{"formula": "Sr in place of Zr at the 180° domain wall on (010) in polar orthorhombic (Pca21) ZrO2", "case": "with the tetragonal pattern reversed and the polar layers in register, which is locally Pbca, charge -2, defect at (0, 0, 0) of the non-polar parent's cell, one defect per 54 Å² of wall, wall moving with oxygen crossing the cation plane", "xc": "HSE06 on r²SCAN+rVV10 geometries", "remark": "not checked against measurements", "barrier for the same area of wall without the defect [eV]": 0.768}
{"formula": "interstitial O in a non-crystalline In-Ga-Zn mixed oxide (In:Ga:Zn = 3:1:1 by moles of metal)", "case": "at a site where it rests at charge 0 as a peroxide ion, with O bonded to In at 2.23 Å, In at 2.26 Å, and O bonded to In at 2.08 Å, Ga at 2.14 Å, Fermi level at the conduction band minimum, against ½O2", "xc": "HSE06 hybrid DFT", "remark": "a learned potential made the glass; not checked against measurements, and a related check on crystals missed; one site in one model", "formation energy (charge 0) [eV]": 0.52, "formation energy (charge -2) [eV]": 0.09}
{"formula": "Ga2O3(010) (β phase, hydroxylated, terminal OH 5.8/nm², bridging OH 5.8/nm²)", "case": "band of the O-H stretch of hydrogen-bonded OH bonded to Ga (2 modes per cell), 1.4 nm² cell", "xc": "DFT (PBEsol)", "remark": "not checked against measurements", "infrared intensity (per cell, field normal to the surface) [km/mol]": 21}
{"formula": "amorphous In-Ga-Zn oxide (In:Ga:Zn = 1:3:2)", "case": "Ga atom (bonded to 4 O; 2.43 Å from the defect) at interstitial H (charge -1; as H on metal; nearest metals Zn at 1.6 Å, In at 2.1 Å, Ga at 2.4 Å, Ga at 3.1 Å and Ga at 3.2 Å)", "xc": "r2SCAN meta-GGA", "remark": "such values missed their lab check; a learned potential made the glass; usually not the lowest form at this charge; includes a lasting rearrangement of the glass", "quadrupole coupling C_Q of ⁷¹Ga [MHz]": -11.3, "field-gradient asymmetry η": 0.18}
{"formula": "gas-phase EI fragmentation pathway GeCl3(NCO) + e⁻ → [GeCl3]⁺ + NCO + 2e⁻", "xc": "PBE0-D3(BJ)//ωB97X-D3(BJ)", "remark": "not checked against measurements", "thermochemical threshold energy at 0 K [eV]": 12.33}
{"formula": "germanium", "case": "substitutional Ir, net spin 0 μB at charge +1 and 1 μB at charge 0", "xc": "HISS + one-dimensional multiphonon theory with HSE06 coupling", "remark": "the carrier changes its orbital on the way; other routes probably dominate; such values missed their lab check badly, and real capture can be far faster", "direct multiphonon capture cross-section at 300 K (hole capture at charge 0) [cm²]": 6e-16}
{"formula": "NH2/NH3-terminated AlN(0001), with NH2 on 3/4 and NH3 on 1/4 of the topmost Al atoms", "case": "reaction N-H* + Ru(EtCp)(dmpd) → N-Ru(EtCp)* + Hdmpd (Ru(EtCp)(dmpd) = (2,4-dimethylpentadienyl)(ethylcyclopentadienyl)ruthenium), 1.00 nm² cell", "xc": "optB88-vdW//r²SCAN+rVV10", "remark": "not checked against measurements; the gaseous product is hardly bound there; the polar slab has an unscreened field", "reaction energy (from the separated reactants to the adsorbed products) [eV]": 1.17}
{"formula": "amorphous In-Zn oxide (In:Zn = 1:1)", "case": "O atom (neighbours Zn at 1.94 Å (which has 4 O), Zn at 1.97 Å (4 O), In at 2.13 Å (6 O); 2.43 Å from the defect) at an O vacancy (charge +2; the missing O was bonded to 4 In; nearest metals In at 2.1 Å, In at 2.3 Å, In at 2.3 Å, In at 2.6 Å and Zn at 3.0 Å)", "xc": "LAK on r²SCAN geometries", "remark": "such values missed their lab check; a learned potential made the glass", "quadrupole coupling C_Q of ¹⁷O [MHz]": 3.51, "field-gradient asymmetry η": 0.72}